DFT results

Compound & Case & Method & Remark & Si 2p3/2 core ionization energy (relative to the vacuum level of the surface with no adsorbate, calibrated using one experimental peak) [eV] & Binding energy offset of the silicon 2p3/2 photoemission peak from the substrate's own peak [eV] \\
\hline
Si(100)-(2×1), with one OH and one H on each dimer, and every OH on the same side of the row & Si atom (in a molecule with no bond to the surface; bonded to O and 3 C) of intact adsorbed SiMe3(OMe), coverage 0.85 per nm² & HSE06 ΔSCF on r²SCAN+rVV10 geometries & its lab check passed, but had no case like this; the surface is metastable, as it has a lower form & 106.24 & 2.56 \\